compound, system, method, remark, initial-state In 1s binding-energy shift (relative to its element's mean in the defect-free film) [eV], initial-state In 1s binding-energy shift (relative to the same atom without the defect) [eV]
am-InGaZnO4, "In atom (bonded to 6 O; 3.35 Å from the defect) at an O vacancy holding one H (charge -1; as H on metal; the missing O was bonded to 2 In, 1 Ga and 1 Zn; nearest metals Zn at 1.6 Å, Ga at 2.2 Å, In at 2.4 Å, Ga at 3.1 Å and In at 3.3 Å)", r²SCAN, "not checked against measurements; a learned potential made the glass; metals trap two of the electrons, and in HSE06 such forms are almost never as stable as charge +1; without the cell's charged background, about 0.2 eV higher per unit of positive charge; with the core hole its sign may differ", 0.15, 0.17